Calculated properties

crystal & system & theory & minimum Hirshfeld atomic spin population ρ$_{s}$(F) & highest fluorine atomic spin population (Hirshfeld) \\
\hline
gaseous WHF5⁻ & doublet, anion of: pentafluorohydridotungsten & ωB97X-D3(BJ) & 0.00 & 0.07 \\